Relaxed structures from a DFT study of B on Ga's site at the threading screw (c-type) dislocation in GaN (P63mc)

They can include metastable forms and reference structures, such as a clean host or a free molecule. Learned potentials proposed many of the starting structures, and made any amorphous part.

The defect in the dipole's cell (BGa335N336, charge -2), relaxed in r2SCAN:
672
Lattice="17.5781 -19.2567 2.5678 20.6375 19.2567 -2.5087 0 0 10.3674" pbc="T T T"
N 15.376 13.306 -1.394
N 16.963 10.538 -1.336
N 23.309 10.566 -1.293
N 24.895 13.325 -1.287
N 20.136 10.554 -1.237
N 18.545 13.315 -1.193
N 21.72 13.325 -1.161
N 20.116 16.085 -0.961
N 23.292 16.091 -0.997
Ga 13.747 8.703 -0.915
Ga 26.515 8.726 -0.861
Ga 15.343 11.458 -0.799
Ga 15.34 5.95 -0.653
Ga 16.936 8.706 -0.678
Ga 24.924 11.475 -0.721
Ga 24.89 6.004 -0.639
Ga 20.129 8.72 -0.588
Ga 23.319 8.735 -0.649
Ga 18.532 11.463 -0.617
Ga 21.727 11.474 -0.591
Ga 16.932 14.214 -0.581
Ga 18.534 5.965 -0.498
Ga 21.719 5.981 -0.493
Ga 20.125 14.216 -0.466
Ga 23.321 14.222 -0.51
N 4.25 3.243 -0.264
Ga 16.952 3.212 -0.318
Ga 20.142 3.225 -0.263
Ga 23.323 3.246 -0.322
Ga 18.515 16.962 -0.263
Ga 21.704 16.966 -0.238
N 32.799 3.221 -0.086
Ga 12.198 0.459 0.026
Ga 15.383 0.463 0
Ga 18.567 0.469 0.016
Ga 21.739 0.485 0.032
Ga 24.883 0.525 0.022
N 7.493 3.232 0.047
N 9.263 0.381 0.231
Ga 2.634 2.289 0.215
Ga 17.005 -2.289 0.33
Ga 5.828 2.287 0.342
Ga 34.443 2.267 0.316
Ga 23.385 -2.257 0.398
Ga 31.183 2.283 0.431
N 28.251 -3.156 0.501
Ga 13.824 -2.291 0.486
N 29.506 3.338 0.527
N 9.05 5.957 0.496
N 31.217 5.97 0.484
Ga 26.571 -2.217 0.64
N 10.618 8.711 0.695
Ga 24.984 -5.004 0.792
N 8.947 -3.156 0.777
N 10.735 3.219 0.798
Ga 32.865 5.01 0.808
N 29.649 8.723 0.759
N 7.43 -5.937 0.926
Ga 12.24 -5.034 0.911
Ga 10.633 -2.25 0.94
Ga 9.05 2.384 0.859
Ga 7.394 5.033 0.863
N 12.221 5.949 0.97
N 28.038 5.984 0.98
N 13.791 8.702 1.041
Ga 10.647 -7.788 1.149
Ga 26.568 -7.774 1.084
N 31.373 -3.16 1.145
Ga 8.984 7.783 1.147
N 26.478 8.735 1.094
Ga 28.152 -4.989 1.196
N 15.388 11.446 1.154
N 24.896 11.496 1.234
N 5.813 -3.17 1.314
Ga 29.71 5.075 1.348
N 15.37 5.923 1.304
N 24.892 5.963 1.315
N 16.961 8.691 1.276
N 23.307 8.725 1.304
N 18.551 11.465 1.336
Ga 29.737 -7.783 1.448
Ga 9.064 -4.994 1.367
N 13.803 3.137 1.442
N 26.477 3.196 1.37
Ga 10.581 5.026 1.385
N 20.134 8.709 1.366
N 21.722 11.481 1.362
N 16.976 14.224 1.373
N 23.309 14.251 1.444
Ga 7.479 -7.781 1.511
N 34.519 -3.169 1.502
Ga 29.734 -2.199 1.548
N 18.548 5.935 1.457
N 21.722 5.951 1.461
Ga 12.161 7.789 1.537
N 20.138 14.237 1.487
N 16.973 3.165 1.639
N 23.33 3.187 1.635
Ga 28.105 7.815 1.587
Ga 13.753 10.54 1.648
Ga 31.325 -5.028 1.683
N 7.163 -0.378 1.66
N 28.254 0.378 1.745
N 20.152 3.18 1.693
Ga 26.519 10.569 1.733
N 18.551 16.994 1.69
N 21.716 17.001 1.716
Ga 5.878 -5.036 1.788
N 1.025 -0.41 1.834
N 4.166 -0.393 1.796
N 32.878 -0.376 1.818
Ga 15.343 7.784 1.843
Ga 15.366 13.262 1.837
Ga 7.398 -2.259 1.888
N 36.068 -0.409 1.885
Ga 28.094 2.311 1.887
Ga 13.748 5.026 1.871
Ga 26.519 5.074 1.873
Ga 24.921 7.818 1.876
Ga 16.947 10.53 1.894
Ga 23.329 10.563 1.938
Ga 24.928 13.319 1.941
N 12.25 0.281 1.983
N 15.413 0.391 1.956
N 18.588 0.417 1.972
N 21.775 0.427 1.989
N 24.981 0.426 1.986
Ga 18.539 7.792 2.005
Ga 21.731 7.808 2.017
Ga 20.136 10.549 1.993
Ga 18.541 13.289 2.036
Ga 32.902 -2.285 2.129
N 29.537 -0.277 2.053
Ga 12.231 2.215 2.056
Ga 16.945 5.041 2.105
Ga 23.327 5.064 2.11
Ga 21.732 13.304 2.068
N 18.614 -16.021 2.228
Ga 4.25 -2.281 2.182
N 2.621 2.352 2.17
Ga 20.138 5.052 2.177
Ga 23.323 16.058 2.23
N 15.4 -16.028 2.264
N 17.016 -2.341 2.285
N 20.209 -2.326 2.272
Ga 8.807 0.342 2.305
Ga 15.38 2.286 2.324
Ga 24.933 2.325 2.323
N 34.442 2.347 2.273
N 5.804 2.379 2.291
Ga 20.129 16.044 2.267
N 13.837 -2.369 2.437
N 23.414 -2.316 2.357
Ga 18.561 2.299 2.408
Ga 21.748 2.311 2.414
N 17.001 -13.29 2.481
N 20.213 -13.282 2.496
N 18.612 -5.073 2.489
N 21.813 -5.059 2.54
N 31.183 2.455 2.466
N 13.784 -13.296 2.625
N 18.607 -10.549 2.597
N 17.007 -7.818 2.628
N 20.212 -7.805 2.616
N 15.416 -5.089 2.586
N 26.649 -2.32 2.617
Ga 34.479 0.45 2.637
Ga 2.603 0.462 2.574
Ga 5.72 0.473 2.576
Ga 37.655 0.455 2.638
Ga 31.36 0.582 2.579
N 23.425 -13.284 2.682
N 15.397 -10.559 2.675
N 21.815 -10.541 2.678
N 25.013 -5.039 2.748
Ga 17.003 -0.456 2.708
Ga 20.182 -0.445 2.715
Ga 23.372 -0.427 2.75
Ga 17.014 -16.973 2.77
N 13.806 -7.826 2.794
N 23.414 -7.793 2.757
Ga 13.844 -0.466 2.76
Ga 26.584 -0.411 2.792
N 8.959 2.267 2.813
N 7.422 5.062 2.817
N 32.838 5.095 2.759
N 12.19 -10.549 2.907
N 25.015 -10.542 2.914
N 12.23 -5.099 2.863
N 10.679 -2.428 2.899
Ga 18.606 -14.221 3.039
N 26.603 -7.788 3.04
Ga 18.615 -3.203 2.985
Ga 21.804 -3.186 3.025
Ga 4.203 3.214 2.962
Ga 15.413 -14.232 3.091
Ga 21.794 -14.218 3.134
N 10.606 -7.781 3.106
Ga 15.442 -3.218 3.071
Ga 10.718 -0.539 3.109
Ga 32.85 3.2 3.11
N 9.03 7.773 3.105
Ga 17.013 -11.475 3.224
Ga 20.202 -11.465 3.23
Ga 17.026 -5.967 3.205
Ga 20.209 -5.951 3.186
N 28.203 -5.048 3.154
Ga 25.005 -3.157 3.204
Ga 15.427 -8.728 3.338
Ga 18.612 -8.715 3.253
Ga 21.798 -8.704 3.321
Ga 23.393 -5.935 3.316
N 9.01 -4.999 3.328
Ga 7.378 3.18 3.26
N 10.627 4.977 3.346
N 29.625 5.039 3.287
Ga 13.822 -11.482 3.376
Ga 23.385 -11.464 3.396
N 29.784 -7.792 3.405
Ga 13.85 -5.984 3.385
Ga 12.302 -3.247 3.367
Ga 24.976 -8.705 3.539
N 7.432 -7.76 3.468
N 29.928 -2.455 3.495
N 12.203 7.757 3.495
N 28.066 7.79 3.544
Ga 12.236 -8.718 3.571
Ga 26.56 -5.941 3.613
N 31.413 -5.079 3.632
N 13.789 10.532 3.604
Ga 10.65 -11.472 3.693
Ga 10.654 -5.942 3.731
N 5.845 -4.985 3.746
Ga 28.198 -3.219 3.726
Ga 8.979 5.928 3.72
Ga 31.289 5.93 3.715
N 26.486 10.561 3.689
N 7.43 -2.177 3.847
N 27.938 2.259 3.824
N 13.796 4.987 3.829
N 26.47 5.049 3.827
N 15.375 7.766 3.799
N 24.893 7.806 3.828
N 16.963 10.537 3.848
N 15.376 13.303 3.79
Ga 9.062 -8.701 3.915
Ga 28.149 -8.709 3.871
Ga 29.615 3.219 3.884
Ga 10.571 8.703 3.922
N 20.138 10.551 3.946
N 23.311 10.563 3.892
N 24.895 13.325 3.897
Ga 29.748 -5.962 4.037
Ga 9.081 -3.171 3.982
N 12.247 2.174 4.001
Ga 10.57 3.141 3.994
N 18.551 7.781 3.958
N 21.723 7.796 3.969
Ga 29.706 8.714 3.986
N 18.549 13.308 3.99
N 21.722 13.322 4.023
N 32.989 -2.271 4.076
N 4.257 -2.235 4.138
Ga 29.749 -0.652 4.119
N 16.966 5.013 4.06
N 20.138 5.029 4.13
N 23.304 5.043 4.061
Ga 7.478 -5.934 4.153
Ga 12.153 5.933 4.198
Ga 28.123 5.968 4.22
N 20.12 16.08 4.222
N 23.294 16.09 4.187
N 15.386 2.245 4.277
N 24.878 2.294 4.273
Ga 13.747 8.701 4.269
Ga 26.521 8.727 4.324
Ga 31.389 -3.293 4.394
N 18.56 2.265 4.362
N 21.729 2.278 4.367
Ga 15.343 11.456 4.384
Ga 5.897 -3.178 4.54
N 31.353 0.442 4.537
N 2.651 0.502 4.526
N 5.853 0.534 4.509
Ga 15.341 5.95 4.531
Ga 24.919 5.991 4.539
Ga 16.937 8.705 4.506
Ga 23.325 8.729 4.535
Ga 24.924 11.475 4.463
N 34.512 0.485 4.588
N 37.683 0.492 4.591
Ga 26.512 3.257 4.634
Ga 20.131 8.718 4.596
Ga 18.534 11.459 4.567
Ga 21.729 11.471 4.592
Ga 16.937 14.203 4.604
N 17.008 -16.916 4.726
Ga 34.526 -3.229 4.727
N 13.779 -0.515 4.715
N 16.98 -0.494 4.663
N 20.162 -0.481 4.669
N 23.322 -0.473 4.701
N 26.424 -0.463 4.749
Ga 13.743 3.197 4.665
Ga 18.537 5.964 4.686
Ga 21.728 5.98 4.691
Ga 20.127 14.213 4.718
Ga 23.322 14.221 4.674
N 18.602 -3.228 4.94
Ga 7.508 -0.407 4.899
N 4.253 3.244 4.918
Ga 16.952 3.212 4.866
Ga 20.141 3.226 4.922
Ga 23.321 3.248 4.867
Ga 18.519 16.955 4.921
Ga 21.705 16.964 4.946
N 15.403 -14.177 5.047
N 18.605 -14.172 4.994
N 15.395 -3.24 5.027
N 21.809 -3.218 4.982
Ga 32.91 -0.505 5.028
Ga 4.262 -0.45 5.03
Ga 28.026 0.543 4.988
N 32.859 3.231 5.048
N 21.802 -14.164 5.088
N 20.215 -5.962 5.14
Ga 1.061 -0.46 5.063
Ga 36.093 -0.472 5.114
N 10.465 -0.411 5.09
N 17.006 -11.443 5.178
N 20.21 -11.435 5.184
N 18.611 -8.704 5.206
N 17.007 -5.972 5.159
N 25.022 -3.207 5.165
Ga 12.198 0.459 5.21
Ga 15.383 0.464 5.183
Ga 18.567 0.469 5.2
Ga 21.74 0.485 5.215
Ga 24.887 0.519 5.202
N 7.495 3.233 5.231
N 13.801 -11.446 5.331
N 15.404 -8.71 5.292
N 21.817 -8.7 5.276
N 13.795 -5.973 5.342
N 23.423 -5.956 5.273
N 12.168 -3.214 5.33
N 23.412 -11.445 5.351
N 9.264 0.383 5.415
Ga 2.639 2.29 5.398
Ga 15.412 -16.06 5.486
Ga 18.602 -16.05 5.455
N 12.196 -8.715 5.529
N 25.017 -8.71 5.495
Ga 17.006 -2.288 5.514
Ga 20.195 -2.278 5.5
Ga 5.83 2.288 5.525
Ga 34.477 2.271 5.498
N 26.621 -5.949 5.573
Ga 23.384 -2.258 5.583
Ga 17.008 -13.306 5.71
Ga 20.194 -13.295 5.725
N 10.602 -11.476 5.653
N 10.59 -5.944 5.691
Ga 18.61 -5.037 5.719
N 28.246 -3.166 5.684
Ga 13.825 -2.289 5.67
Ga 31.347 2.2 5.695
N 31.204 5.927 5.687
N 9.051 5.957 5.68
Ga 18.606 -10.546 5.828
N 28.197 -8.722 5.828
Ga 20.204 -7.787 5.846
Ga 15.424 -5.045 5.817
Ga 21.799 -5.025 5.769
Ga 26.564 -2.227 5.822
N 29.622 3.184 5.809
Ga 13.825 -13.312 5.854
Ga 23.378 -13.3 5.908
Ga 15.42 -10.554 5.905
Ga 21.793 -10.54 5.907
N 9.018 -8.708 5.871
Ga 17.016 -7.796 5.859
N 10.619 8.711 5.879
N 29.659 8.717 5.942
Ga 13.829 -7.801 6.026
Ga 23.391 -7.78 5.986
N 29.789 -5.95 5.994
Ga 24.981 -5.009 5.977
N 8.947 -3.153 5.961
Ga 9.052 2.385 6.044
N 10.737 3.219 5.982
Ga 7.395 5.033 6.047
Ga 32.868 4.989 5.994
Ga 12.235 -10.558 6.141
Ga 24.979 -10.549 6.141
N 7.429 -5.932 6.11
Ga 12.242 -5.03 6.095
Ga 10.634 -2.248 6.123
N 12.222 5.949 6.154
N 28.106 5.932 6.19
N 13.791 8.702 6.225
Ga 10.65 -7.779 6.332
Ga 26.567 -7.777 6.267
N 31.369 -3.164 6.328
Ga 8.985 7.783 6.33
N 26.492 8.718 6.279
N 15.388 11.447 6.338
Ga 28.151 -4.994 6.379
N 24.902 11.49 6.418
N 5.813 -3.169 6.498
N 15.371 5.923 6.488
N 24.908 5.953 6.491
N 16.962 8.691 6.46
N 20.136 8.708 6.55
N 23.313 8.72 6.488
N 18.551 11.466 6.52
N 21.724 11.48 6.546
Ga 29.737 -7.786 6.632
Ga 9.064 -4.99 6.551
N 13.804 3.137 6.626
N 26.555 3.16 6.586
Ga 29.721 4.917 6.585
Ga 10.582 5.026 6.569
N 18.55 5.935 6.64
N 21.73 5.949 6.645
N 16.974 14.227 6.558
N 23.31 14.25 6.628
Ga 7.479 -7.776 6.695
N 34.53 -3.188 6.683
Ga 29.723 -2.198 6.727
Ga 12.162 7.789 6.72
N 20.137 14.237 6.671
N 7.165 -0.377 6.844
N 16.975 3.165 6.823
N 23.343 3.187 6.823
Ga 28.124 7.787 6.757
Ga 13.754 10.541 6.832
Ga 31.323 -5.03 6.866
N 20.157 3.18 6.878
Ga 26.525 10.558 6.915
N 18.547 16.995 6.875
N 21.714 17.001 6.9
Ga 5.877 -5.034 6.972
N 1.031 -0.412 7.018
N 4.168 -0.393 6.98
N 32.91 -0.432 6.99
N 28.261 0.439 6.97
Ga 26.532 5.046 7.041
Ga 15.343 7.784 7.027
Ga 15.365 13.264 7.021
Ga 7.399 -2.258 7.072
N 36.082 -0.42 7.069
N 15.414 0.391 7.14
Ga 28.299 2.385 7.115
Ga 13.749 5.026 7.055
Ga 24.929 7.809 7.056
Ga 16.947 10.531 7.078
Ga 23.332 10.56 7.121
Ga 24.929 13.315 7.124
N 29.535 -0.278 7.243
N 12.251 0.28 7.167
N 18.589 0.417 7.156
N 21.776 0.427 7.172
N 24.978 0.419 7.162
Ga 12.232 2.214 7.24
Ga 18.54 7.792 7.189
Ga 21.735 7.806 7.2
Ga 20.137 10.549 7.177
Ga 18.54 13.291 7.221
Ga 32.914 -2.314 7.313
Ga 16.946 5.041 7.289
Ga 23.337 5.062 7.292
Ga 21.732 13.304 7.252
N 15.423 -16.025 7.438
N 18.623 -16.02 7.409
Ga 4.251 -2.281 7.366
N 2.63 2.351 7.354
Ga 20.142 5.052 7.36
Ga 23.322 16.057 7.414
N 17.016 -2.341 7.469
N 20.209 -2.325 7.456
N 23.414 -2.315 7.542
Ga 8.808 0.343 7.489
Ga 15.381 2.286 7.507
Ga 24.965 2.32 7.475
N 34.512 2.338 7.452
N 5.807 2.379 7.475
Ga 20.125 16.045 7.451
N 13.837 -2.37 7.621
Ga 18.564 2.299 7.592
Ga 21.757 2.311 7.596
N 31.438 2.317 7.558
N 17.003 -13.289 7.665
N 20.215 -13.281 7.68
N 18.612 -5.073 7.673
N 21.813 -5.058 7.724
N 13.785 -13.298 7.813
N 18.607 -10.549 7.781
N 17.007 -7.818 7.812
N 20.212 -7.805 7.8
N 15.415 -5.09 7.771
N 26.653 -2.312 7.801
Ga 34.487 0.443 7.807
Ga 2.606 0.462 7.757
Ga 5.721 0.474 7.76
Ga 31.408 0.525 7.792
Ga 37.661 0.453 7.82
N 23.426 -13.284 7.866
N 15.397 -10.56 7.859
N 21.816 -10.541 7.862
N 23.415 -7.791 7.941
N 25.014 -5.035 7.933
Ga 13.845 -0.467 7.943
Ga 17.004 -0.456 7.892
Ga 20.183 -0.444 7.898
Ga 23.375 -0.424 7.932
Ga 17.026 -16.972 7.952
N 13.804 -7.83 7.98
N 12.23 -5.1 8.047
Ga 26.591 -0.398 7.955
N 8.96 2.268 7.998
N 7.423 5.063 8.001
N 32.825 5.058 7.956
N 12.185 -10.561 8.099
N 25.016 -10.542 8.097
N 10.68 -2.429 8.083
Ga 4.207 3.214 8.146
Ga 18.608 -14.221 8.223
N 26.603 -7.788 8.224
Ga 18.615 -3.203 8.169
Ga 21.804 -3.186 8.209
Ga 15.416 -14.233 8.277
Ga 21.795 -14.218 8.318
N 10.607 -7.783 8.29
N 28.202 -5.048 8.338
Ga 15.442 -3.219 8.255
Ga 10.718 -0.54 8.293
Ga 32.898 3.157 8.309
N 9.03 7.774 8.288
Ga 17.014 -11.475 8.408
Ga 20.202 -11.464 8.414
Ga 18.613 -8.715 8.437
Ga 17.025 -5.967 8.389
Ga 20.209 -5.951 8.369
Ga 25.008 -3.151 8.385
Ga 7.379 3.18 8.444
Ga 15.426 -8.73 8.522
Ga 21.798 -8.703 8.505
Ga 23.394 -5.933 8.5
N 9.011 -5.001 8.512
N 10.627 4.978 8.53
Ga 13.822 -11.486 8.561
Ga 23.385 -11.464 8.58
N 29.784 -7.791 8.589
Ga 13.849 -5.987 8.57
Ga 12.302 -3.248 8.551
Ga 24.976 -8.704 8.722
N 7.435 -7.765 8.652
N 29.923 -2.456 8.678
N 29.518 4.757 8.661
N 12.203 7.758 8.678
N 28.062 7.774 8.714
Ga 12.232 -8.727 8.758
Ga 26.56 -5.941 8.797
N 31.412 -5.076 8.816
N 13.789 10.534 8.788
Ga 10.641 -11.51 8.882
Ga 10.655 -5.945 8.915
N 5.846 -4.986 8.93
Ga 28.194 -3.218 8.908
Ga 31.23 5.826 8.914
Ga 8.98 5.929 8.904
N 26.487 10.557 8.87
N 7.429 -2.177 9.031
N 13.796 4.987 9.012
N 26.412 5.062 8.994
N 15.375 7.767 8.983
N 24.885 7.811 9.011
Ga 9.065 -8.709 9.099
Ga 28.149 -8.708 9.055
N 28.135 2.528 9.05
N 18.549 7.782 9.142
Ga 10.571 8.704 9.106
Ga 29.748 -5.961 9.221
Ga 9.081 -3.172 9.166
N 12.247 2.174 9.185
Ga 10.57 3.141 9.177
N 16.964 5.012 9.243
N 23.291 5.042 9.245
N 21.72 7.797 9.153
Ga 29.701 8.693 9.17
Ga 7.479 -5.938 9.337
N 32.981 -2.263 9.267
N 4.256 -2.235 9.321
Ga 29.736 -0.645 9.266
N 20.133 5.028 9.313
N 24.884 2.283 9.431
Ga 12.153 5.934 9.381
Ga 28.05 5.976 9.405
N 15.386 2.244 9.461
N 18.561 2.264 9.546
B 29.114 3.51 9.491
Ga 31.385 -3.29 9.578
N 21.732 2.277 9.55
Ga 5.897 -3.179 9.723
N 2.647 0.501 9.71
N 5.851 0.534 9.693
N 16.979 -0.495 9.847
N 31.309 0.445 9.769
N 34.494 0.487 9.767
N 37.675 0.492 9.775
Ga 13.743 3.197 9.848
Ga 26.464 3.288 9.789
N 17.033 -16.918 9.909
Ga 34.519 -3.222 9.913
N 13.779 -0.516 9.899
N 20.162 -0.481 9.853
N 23.323 -0.47 9.886
N 26.425 -0.428 9.913
N 18.602 -3.229 10.124
Ga 7.507 -0.408 10.083
N 15.403 -14.179 10.233
N 18.606 -14.172 10.178
N 15.394 -3.243 10.212
N 21.81 -3.217 10.165
Ga 1.056 -0.459 10.247
Ga 32.89 -0.485 10.221
Ga 4.259 -0.45 10.214
Ga 28.04 0.55 10.154
N 21.803 -14.163 10.272
N 17.006 -5.974 10.343
N 20.215 -5.962 10.324
N 25.029 -3.196 10.347
Ga 36.08 -0.467 10.294
N 10.464 -0.412 10.274
N 17.003 -11.442 10.362
N 20.21 -11.434 10.367
N 18.61 -8.703 10.39
N 13.793 -11.458 10.515
N 23.412 -11.443 10.534
N 15.4 -8.715 10.476
N 21.818 -8.698 10.46
N 13.791 -5.981 10.527
N 23.425 -5.952 10.457
N 12.167 -3.217 10.515
Ga 18.614 -16.049 10.64
Ga 15.442 -16.063 10.672
N 12.185 -8.739 10.715
N 25.018 -8.708 10.679
Ga 20.195 -2.278 10.683
N 10.568 -11.553 10.841
N 26.623 -5.946 10.756
Ga 17.007 -13.304 10.893
Ga 20.195 -13.294 10.909
N 10.589 -5.952 10.875
Ga 18.609 -5.038 10.902
Ga 13.811 -13.323 11.035
Ga 18.604 -10.546 11.011
N 28.197 -8.72 11.012
Ga 17.013 -7.799 11.042
Ga 20.204 -7.786 11.03
Ga 15.421 -5.05 11
Ga 21.799 -5.024 10.953
Ga 23.379 -13.299 11.092
Ga 15.413 -10.56 11.088
Ga 21.794 -10.539 11.091
N 9.017 -8.725 11.056
Ga 13.82 -7.814 11.208
Ga 23.392 -7.778 11.169
N 29.79 -5.946 11.178
Ga 12.211 -10.595 11.318
Ga 24.979 -10.547 11.325
